When O3 adsorbed on GaAs(110), with one OH on each top Ga and one H on each top As (coverage 0.74 per nm², intact) is calculated with r2SCAN+rVV10 (remark: the surface is metastable, as it has a lower form; at best metastable, as a reacted form is lower in r2SCAN+rVV10; a bond of the surface opens), the closest bonding distance of adsorbate O to surface Ga is 1.91 Å, the closest bonding distance of adsorbate O to surface As is 1.80 Å and the largest change in O-O bond length on adsorption is 0.309 Å.